We ran HSE12 on a (101̄0)-oriented film of Ti₂NiAl₃ (around 9 Å in thickness, indices relative to the ordered structure's axes, outermost Al exchanged for Si) and found that its magnetic moment is 0.41 μB/atom.
We ran HSE03 on the (0001) face of RhCo₃ [P6₃/mmc] (film thickness 6.1 Å) (remark: doubtful: the cells may be in different spin or electronic states, so their differences needn't come from the stated change) and found that its magnetic moment is 1.79 μB/atom.
We ran TM on HfZrCrMn₃ [R3m] (remark: doubtful) and found that its magnetic moment is 0.42 μB/atom.
When Fe4Pt4Ni [I4/mmm] is calculated with GGA-PBEsol, the magnetic moment is 1.47 μB/atom.
When the (001) surface of Sc5TiIn6 [Immm] (13.3 Å film) is calculated with HSE, the magnetic moment is 0.22 μB/atom.
When BaSr₂Mn₂Si₄O₁₄ [C2] is calculated with optPBE-vdW, the magnetic moment is 0.35 μB/atom.
When V₂Ru₄GaSi [P4₂/mmc] is calculated with GGA-PBEsol, the magnetic moment is 0.02 μB/atom.
We ran r²SCAN on a (001)-oriented film of FeCo₆Ni₂ (around 10 Å in thickness, indices relative to the ordered structure's axes, outermost Co exchanged for Mn) and found that its magnetic moment is 2.14 μB/atom.
When the (100) face of ZrMoO₄ [Cmmm] (film thickness 13.4 Å) is calculated with HISS, the magnetic moment is 0.33 μB/atom.
We ran r²SCAN on Co₅Cu₇ [Cmmm] and found that its magnetic moment is 0.77 μB/atom.
We ran r²SCAN on the (10-10) surface of Nb2CoNi3 [P63/mmc] (8.2 Å film) and found that its magnetic moment is 0.66 μB/atom.
We ran GGA-PBEsol on Fe₄NiPt₃ [I4/mmm] and found that its magnetic moment is 1.60 μB/atom.